Calculated properties

formula & symmetry & theory & result \\
\hline
Bi$_{4}$PdRh$_{3}$Sr$_{2}$ & P-4m2 & r²SCAN+rVV10 & main component V$_{zz}$ of the EFG tensor at Sr -0.55 ×10²¹ V/m²; η of the EFG at Sr 0.32; Sr NQCC (absolute value) 4.05 MHz; maximum strontium nuclear quadrupole resonance (NQR) frequency 0.669 MHz; main component V$_{zz}$ of the EFG tensor at Pd 3.70 ×10²¹ V/m²; η of the EFG at Pd 0.00 \\
AgBi$_{2}$Se$_{4}$ & C2/m & r²SCAN+rVV10 & main component V$_{zz}$ of the EFG tensor at Ag 4.04 ×10²¹ V/m²; η of the EFG at Ag 0.46; main component V$_{zz}$ of the EFG tensor at Bi 7.14 ×10²¹ V/m²; η of the EFG at Bi 0.28; Bi NQCC (absolute value) 72.8 MHz; maximum bismuth nuclear quadrupole resonance (NQR) frequency 12.1 MHz \\